Computed values

When a surface Al atom (bonded to 6 Ni and 4 Al, and to Cl of the adsorbate; level with the adsorbate-free surface's top heavy atom) beside reacted SiHCl3 (split into Cl2HSi (on Ni) and Cl (on Al and Ni)) on bare (110) face of NiAl (coverage 1.08 per nm²) is calculated with PBEsol ΔSCF on r²SCAN+rVV10 geometries (remark: its lab check passed, but had no case like this; other products may be lower), the Al 2p3/2 binding energy shift relative to the substrate peak is 0.49 eV.

When a surface Al atom (bonded to 6 O; 0.9 Å below the surface's top heavy atom; one of 7 alike) of hydroxylated α-Al2O3(0001), with 15.3 bridging OH per nm² is calculated with r²SCAN ΔSCF on r²SCAN+rVV10 geometries, the Al 2p3/2 binding energy shift relative to the substrate peak is -0.05 eV, the initial-state contribution to the Al 2p3/2 core-level shift relative to the substrate peak is -0.28 eV and the final-state component of the Al 2p3/2 CLS (referenced to the substrate line) is 0.23 eV.

We ran r²SCAN ΔSCF on r²SCAN+rVV10 geometries on an Al atom (in C4H10Al; bonded to 2 C, and to 3 Co of the surface) of reacted AlEt3 (split into C4H10Al (on Co) and C2H5 (on Co)) on bare Co(0001) (coverage 1.19 per nm²) (remark: not checked against measurements; other products may be lower) and found that its core-level Al 2p3/2 binding-energy shift (relative to Al bonded to 3 C in gaseous AlEt3, after adding the adsorbate-free surface's work function) is -1.71 eV, its initial-state part of the Al 2p3/2 shift (relative to Al bonded to 3 C in gaseous AlEt3, after adding the adsorbate-free surface's work function) is 1.33 eV and its final-state (screening) part of the Al 2p3/2 shift (relative to Al bonded to 3 C in gaseous AlEt3, after adding the adsorbate-free surface's work function) is -3.04 eV.

We ran r²SCAN ΔSCF on r²SCAN+rVV10 geometries on an Al atom (in C2H5Al; bonded to C, and to 3 N of the surface) of the adsorbed product of the step N-H* + N-AlEt2* → (N)2AlEt* + C2H6 (earlier: AlEt3 monomer binds at N-H and loses Et as C2H6) on AlN(10-10), with one NH2 on each top Al and one H on each top N (coverage 1.08 per nm²) (remark: its lab check passed, but had no case like this; the product may have lower forms) and found that its Al 2p3/2 binding energy shift relative to the substrate peak is 0.03 eV, its initial-state contribution to the Al 2p3/2 core-level shift relative to the substrate peak is -0.25 eV and its final-state component of the Al 2p3/2 CLS (referenced to the substrate line) is 0.28 eV.